Compound, Case, Method, Remark, Result
"aqueous cleavage of the Si-H bond of Si(OH)-H on an edge of a ten-atom cage cut from silicon and capped with H, as on a (100) face (a cluster model of silicon) by water (helped by NH3)", "associative pathway, 3 additional explicit waters, etchant concentration 1 mol/L", ωB97M-V/C-PCM//B3LYP-D4, "this method missed its lab check; rough, as its top isn't a saddle", "free energy of activation ΔG_act (25 °C, max. rise from reactants or any prior minimum) 80.8 kJ mol⁻¹; common logarithm of the transition-state theory (TST) rate per bond per second in 1 molar etchant at 25 °C -1.4"
"SiO₂ etching in water (cluster Si(OSiH₃)₃-OSiH₃, Si-O bond broken by 2 HF)", "explicit solvation by 3 extra waters, 1 molar etchant in preassociated form, associative channel", r²SCAN-D4/SMD//B3LYP-D4, this method missed its lab check, "free energy of activation ΔG_act (25 °C, max. rise from reactants or any prior minimum) 62.0 kJ mol⁻¹; log10 of the Eyring rate constant per bond (s⁻¹) at 25 °C and 1 M preassociated etchant 1.9"
"Si–H bond-breaking reaction of SiH(GeH₃)(OH)–H, a cluster model for SiGe, with HF₂⁻(aq)", "associative pathway, 3 additional explicit waters, etchant concentration 1 mol/L", ωB97M-V/C-PCM//B3LYP-D4, this method missed its lab check, "free energy of activation ΔG_act (25 °C, max. rise from reactants or any prior minimum) 55.3 kJ mol⁻¹; common logarithm of the transition-state theory (TST) rate per bond per second in 1 molar etchant at 25 °C 3.1"
cleavage of the Ti-N bond by aqueous Cl⁻ in the Ti(OH)₃-NHTi(OH)₃ cluster model of an oxidized Ti nitride surface, "3 added explicit waters, c(etchant) = 1 mol/L, via initial addition of the new group to the metal", r²SCAN-D4/SMD//B3LYP-D4, "this method missed its lab check; the metal has fewer neighbors than in many solids, so may react far more easily than its film; the metal may hold too few waters; ωB97M-V's barriers on metals are below measured ones; forms with a further bridge, which can be much lower, were left out", "free energy of activation ΔG_act (25 °C, max. rise from reactants or any prior minimum) 22.0 kJ mol⁻¹; common logarithm of the transition-state theory (TST) rate per bond per second in 1 molar etchant at 25 °C 8.9"
Si-N bond-breaking reaction in wet etching of silicon nitride by aqueous F⁻ (cluster model SiF₃-N(SiH₃)₂), "4 extra explicit H2O, [etchant] = 1 M, associative alternative to the lowest pathway found", r²SCAN-D4/SMD//B3LYP-D4, "this method missed its lab check; rough, as a constrained structure stands in for a saddle; ωB97M-V's Si-N barriers are far below those from measured etch rates", "free energy of activation ΔG_act (25 °C, max. rise from reactants or any prior minimum) 39.9 kJ mol⁻¹"
splitting of Si(OSiH₃)(CH₃)₂–OSiH₃ (a cluster mimicking low-k organosilica) at the Si–O bond by H₂PO₄⁻ under aqueous conditions, "associative pathway, 3 additional explicit waters, etchant concentration 1 mol/L", r²SCAN-D4/SMD//B3LYP-D4, this method missed its lab check, "free energy of activation ΔG_act (25 °C, max. rise from reactants or any prior minimum) 79.8 kJ mol⁻¹; common logarithm of the transition-state theory (TST) rate per bond per second in 1 molar etchant at 25 °C -1.2"
"Si(NHSiH₃)(NH₂)₂-NH₂ + H₃O⁺ acid hydrolysis reaction in water (Si–N cleavage, silicon nitride cluster model)", "associative pathway, 3 additional explicit waters, etchant concentration 1 mol/L", PBE0-D3(BJ)/SMD//B3LYP-D4, this method missed its lab check; ωB97M-V's Si-N barriers are far below those from measured etch rates, ΔG‡ at 25 °C (maximum rise in G from the reactants or any prior on- or off-path minimum) 27.1 kJ mol⁻¹
aqueous reaction of HF₂⁻ and NH₄⁺ with SiH(OH)₂-NHSiH₃ (a model cluster for Si3N4) that breaks the Si–N bond, "explicit solvation by 3 extra waters, 1 molar etchant in preassociated form, associative channel", LC-ωPBE-D3(BJ)/SMD//B3LYP-D4, this method missed its lab check; ωB97M-V's Si-N barriers are far below those from measured etch rates, "free energy of activation ΔG_act (25 °C, max. rise from reactants or any prior minimum) 46.9 kJ mol⁻¹; log10 of the Eyring rate constant per bond (s⁻¹) at 25 °C and 1 M preassociated etchant 4.6"
aqueous-phase oxidation of Ga(OH)₂(H₂O)-AsH₂ (a model cluster for GaAs) with Cl₂ at the Ga-As bond, "extra explicit H2O: 3, etchant: 1 mol/L, reaction type: multistep oxidation", PBE0-D3(BJ)/SMD//B3LYP-D4, "this method missed its lab check; rough, as its top isn't a saddle; the metal has fewer neighbors than in many solids, so may react far more easily than its film; the metal may hold too few waters; ωB97M-V's barriers on metals are below measured ones", "free energy of activation ΔG_act (25 °C, max. rise from reactants or any prior minimum) 12.5 kJ mol⁻¹; common logarithm of the transition-state theory (TST) rate per bond per second in 1 molar etchant at 25 °C 10.6"
oxidation of the Si-Sn bond in the SiGeSn cluster model Si(OH)₃-SnH₃ by aqueous peracetic acid, "3 additional explicit water molecules, 1 M etchant, single-step oxidation, alternative to the lowest pathway found", r²SCAN-D4/SMD//B3LYP-D4, this method missed its lab check, "free energy of activation ΔG_act (25 °C, max. rise from reactants or any prior minimum) 60.8 kJ mol⁻¹"
aqueous-phase oxidation of GeH₂(OH)-SeGeH₃ (a model cluster for GeSe) with H₂O₂ at the Ge-Se bond, "3 further explicit waters, etchant at 1 mol/L, a second alternative to the lowest path found, multistep oxidation", ωB97M-V/SMD//B3LYP-D4, "this method missed its lab check; probably too high, as this functional overestimates saddles with a long O-O bond", "free energy of activation ΔG_act (25 °C, max. rise from reactants or any prior minimum) 149.6 kJ mol⁻¹"
F⁻ attack on a MoO₂(OH)-OMoO₂OH cluster representing MoO₃ with Mo–O bond rupture in aqueous medium, "6 added explicit waters, c(etchant) = 1 mol/L, via initial addition of the new group to the metal", ωB97M-V/SMD//B3LYP-D4, "this method missed its lab check; rough, as its top isn't a saddle; the metal has fewer neighbors than in many solids, so may react far more easily than its film; the metal may hold too few waters; ωB97M-V's barriers on metals are below measured ones; forms with a further bridge, which can be much lower, were left out", "free energy of activation ΔG_act (25 °C, max. rise from reactants or any prior minimum) 43.0 kJ mol⁻¹; common logarithm of the transition-state theory (TST) rate per bond per second in 1 molar etchant at 25 °C 5.3"